Computed values

r²SCAN gives Na2TiSb2S6 (C2/m) a distance to the next valence band of 1.56 eV.
r²SCAN predicts that AgCuP₂O₆ (C2/c, monoclinic) (remark: elastically unstable) has an elastic constant (C11) of 49.0 GPa, an elastic constant (C12) of 27.5 GPa, an elastic constant (C13) of 68.8 GPa, an elastic constant (C22) of 43.8 GPa, an elastic constant (C23) of 51.4 GPa and an elastic constant (C33) of 158 GPa.